{"compound": "orthorhombic ordered Sn0.25Si0.25Ge0.5", "space_group": "#25", "method": "SevenNet-l3i5 (machine-learned potential)", "energy of mixing from SnGe and SiGe in the Pmma structure [meV/atom]": 48.91}